First-principles data

crystal & symmetry & method & formation energy from the elements [eV per atom] \\
\hline
A15 Mo3Al & Pm-3n & PET-OMat (a learned potential that was trained on PBE), at its own relaxed structure and not DFT's & -0.21 \\